| compound | symmetry | case | functional | remark | result |
|---|---|---|---|---|---|
| Lu4Ti3O12 | P-1 | (02-1) surface | r²SCAN | - | ionization potential 6.4 eV |
| La₂ZnO₄ | #62 | - | a learned potential, on slabs that it relaxed and DFT didn't | - | mean surface energy of the equilibrium shape, from slabs that a learned potential relaxed and DFT didn't 0.87 J/m²; share of the equilibrium shape on its main form of face, from slabs that a learned potential relaxed and DFT didn't 46 %; flatness of the equilibrium shape, from slabs that a learned potential relaxed and DFT didn't 1.05; elongation of the equilibrium shape, from slabs that a learned potential relaxed and DFT didn't 1.16; sphericity of the equilibrium shape, from slabs that a learned potential relaxed and DFT didn't 0.877 |
| Ca4Hf4O11 | Pm | - | a search for hops corrected in HSE06 (with a learned potential, which alone relaxed some or all structures) | - | migration barrier for interstitial Cu along the easiest path, by HSE06 2.347 eV |
| Ti₂NbO₆ | #162 | compare: mixture | LDA against the same mixture relaxed again | - | energy in LDA above the mixture of its competing phases 36 meV per atom |
| ErCuW₂O₈ | #2 | - | HSE06 | 4f levels left out | calculated band gap 2.3 eV |
| Mg₃Ag₄In | #166 | - | r2SCAN+rVV10 | - | shear modulus 32 GPa; Young's modulus 84 GPa |
| Be₁₅SnSe₈S₈ | #42 | - | DD-RSH-CAM with spin-orbit coupling | - | calculated band gap 1.6 eV |
| Fe₅₃As | #155 | - | r²SCAN | - | shear modulus 51 GPa; Young's modulus 137 GPa |
| Sb₂TeSe₂ | #160 | - | r2SCAN+rVV10 | - | net moment 0.0 μB per atom |
| CrCoP | Pnma | (101) surface | r²SCAN | - | surface energy 1.8 J/m² |
| Rb₈Li₈Mg₇NiO₁₆ | #8 | - | r²SCAN | - | density 3.67 g/cm³; energy above competing phases 28 meV/atom; cohesive energy 4.03 eV/atom |
| GdAuIn | #189 | - | r²SCAN | - | energy of formation -0.8 eV per atom |
| MgP₂N₄ | #82 | - | r2SCAN+rVV10 | - | energy of formation -0.9 eV per atom |
| Sn3Ge | P-4m2 | - | the RPA on the rivals' mixture (on r2SCAN's orbitals) | - | energy above the rivals' mixture by the RPA -9 meV per atom |
| Mn₃IrGe | #198 | - | r²SCAN | - | volume 15 Å³ per atom |
| geikielite (magnesium metatitanate) | - | - | NEVPT2 | - | energy of Ni²⁺'s ³T2 band 0.997 eV; energy of Ni²⁺'s ³T1(F) band 1.69 eV; energy of Ni²⁺'s ³T1(P) band 3.30 eV |
| ScNiCu | Imma | (031) surface, no spin | r²SCAN | - | work function 3.6 eV |
| Ga7Al8SiSb16 | P1 | - | HSEsol | - | density 4.88 g/cm³; energy above competing phases 44 meV/atom |
| Nb₂AlC MAX phase | #194 | (0001) surface plane, slab: large | r²SCAN | - | adsorption energy of O by r2SCAN -2.735 eV |
| YBi₇Si₈O₂₈ | #5 | - | r2SCANh | - | calculated band gap 3.7 eV |
| AgZn₂InTe₄ | #82 | - | r²SCAN | no self-trapped carrier was found | hole self-trapping energy 0.00 eV |
| NiZnGa | P4/nmm | - | r2SCAN+rVV10 | - | bulk modulus 143 GPa |
| Cu₂ZnO₄ | #141 | - | HSE06 | - | calculated least direct gap 2.52 eV; density 5.45 g/cm³; energy above competing phases 146 meV/atom |
| copper zinc tin sulfide | #121 | interstitial hydrogen (Hᵢ) | the study of a defect in DD-RSH-CAM (with r2SCAN's lattice and size correction) | - | defect's donor level by DD-RSH-CAM, below the conduction-band bottom 0.42 eV; defect's acceptor level by DD-RSH-CAM, above the valence-band top 1.40 eV; defect's deepest level by DD-RSH-CAM, from the nearer band edge 0.42 eV; formation energy of interstitial H⁺ at the valence-band top, from H2 gas, by DD-RSH-CAM 0.74 eV |